According to DD-r²SCAN, B_C-N_C in 3C-SiC (most stable geometry for each charge state) (remark: not checked against measurements) has an algebraically smallest eigenvalue of Pij, the elastic dipole tensor, in the 0 charge state (positive if the crystal expands) of 3.0 eV, a median of the three elastic dipole tensor eigenvalues for the defect with charge 0 (positive when the crystal tends to expand) of 3.2 eV and a P1 in the 0 charge state (elastic dipole principal values ordered P1 ≥ P2 ≥ P3, positive for dilatation of the crystal) of 3.7 eV.
According to r²SCAN, In_Al in wurtzite AlN (most stable geometry for each charge state) (remark: not checked against measurements) has an algebraically smallest eigenvalue of Pij, the elastic dipole tensor, in the 0 charge state (positive if the crystal expands) of 11.6 eV, a median of the three elastic dipole tensor eigenvalues for the defect with charge 0 (positive when the crystal tends to expand) of 11.6 eV and a P1 in the 0 charge state (elastic dipole principal values ordered P1 ≥ P2 ≥ P3, positive for dilatation of the crystal) of 11.8 eV.
At the r²SCAN level, Ti on Hf's site next to interstitial N in monoclinic HfO2 [P21/c] (in its lowest form at each charge) (remark: not checked against measurements) shows a lowest of the three principal elastic dipole components, charge -1, Fermi level pinned to the VBM (positive = lattice dilation) of -5.0 eV, a median eigenvalue of Pij for q = -1 and EF = Ev (positive = lattice expansion) of 5.2 eV and an elastic dipole tensor, max. principal value (q = -1, EF at VBM, > 0 for expansion) of 8.5 eV.
At the DD-r²SCAN level, Cu on Si's site in diamond cubic Si [Fd-3m] (in its lowest form at each charge) (remark: the spin is unsure) shows a lowest of the three principal elastic dipole components, charge -1, Fermi level pinned to the VBM (positive = lattice dilation) of -11.3 eV, a median eigenvalue of Pij for q = -1 and EF = Ev (positive = lattice expansion) of 1.6 eV and an elastic dipole tensor, max. principal value (q = -1, EF at VBM, > 0 for expansion) of 1.6 eV.
At the HSEsol level, N_O-H_i in alpha-Al2O3 (most stable geometry for each charge state) (remark: the pair may not be bound; not checked against measurements) shows a lowest of the three principal elastic dipole components, charge -2, Fermi level pinned to the VBM (positive = lattice dilation) of -6.7 eV, a median eigenvalue of Pij for q = -2 and EF = Ev (positive = lattice expansion) of 24.8 eV and an elastic dipole tensor, max. principal value (q = -2, EF at VBM, > 0 for expansion) of 28.4 eV.
According to DD-r²SCAN, Rh_Ga in beta-Ga2O3 [C2/m] (most stable geometry for each charge state) (remark: the supercell may bias an open shell's anisotropy; not checked against measurements) has a lowest of the three principal elastic dipole components, charge +1, Fermi level pinned to the VBM (positive = lattice dilation) of 0.5 eV, a median eigenvalue of Pij for q = +1 and EF = Ev (positive = lattice expansion) of 2.6 eV and an elastic dipole tensor, max. principal value (q = +1, EF at VBM, > 0 for expansion) of 2.7 eV.
At the DD-r²SCAN level, C_O-N_O in c-In2O3 (most stable geometry for each charge state) (remark: not checked against measurements) shows a lowest of the three principal elastic dipole components, charge +3, Fermi level pinned to the VBM (positive = lattice dilation) of 12.6 eV, a median eigenvalue of Pij for q = +3 and EF = Ev (positive = lattice expansion) of 13.5 eV and an elastic dipole tensor, max. principal value (q = +3, EF at VBM, > 0 for expansion) of 16.7 eV.
At the DD-r²SCAN level, P_Si-P_Si in β-Si3N4 (most stable geometry for each charge state) (remark: not checked against measurements) shows a lowest of the three principal elastic dipole components, charge -2, Fermi level pinned to the VBM (positive = lattice dilation) of 2.2 eV, a median eigenvalue of Pij for q = -2 and EF = Ev (positive = lattice expansion) of 6.8 eV and an elastic dipole tensor, max. principal value (q = -2, EF at VBM, > 0 for expansion) of 10.5 eV.